First-principles data

| Formula | Case | Theory | Remark | +4/+3 trap level above the valence band edge of amorphous InGaZnO4 [eV] | +2/+1 trap level above the valence band edge of amorphous InGaZnO4 [eV] |
|---|---|---|---|---|---|
| an O vacancy with added S near the interface of amorphous SiO2 on amorphous InGaZnO4 | 1.3 Å into the amorphous InGaZnO4 from interface 1 | TASK | one site in one model; a metastable level in HSE06; includes a wider rearrangement of the stack; the same calculation in HSE06 missed its lab check | 1.09 | 1.47 |